Simulation summary

compound; space group; functional; result; measured
Hf1 Sc1 Te4; P2/m, monoclinic; r²SCAN+rVV10; "Bader volume averaged over Sc sites 11.5 Å3; Bader volume averaged over Hf sites 14.8 Å3; Bader volume averaged over Te sites 39.0 Å3"; -
In2 Se3; R-3c, rhombohedral; hybrid DFT (HSE06); computed VBM–CBM gap 0.11 eV; In2 Se3 (phase not stated): band gap 1.3 eV (indirect, bulk)
ZrPd2Zn3; P6/mmm; DFT (r2SCAN); computed VBM–CBM gap 0.00 eV; -
spinel CoRh2O4; -; r²SCAN+U shifted to the HSE06 gap; "coefficient of direct absorption for 589 nm light 0.00 per μm; ideal solar cell efficiency η (thickness L = 0.5 μm, direct absorption) 7.9 %"; -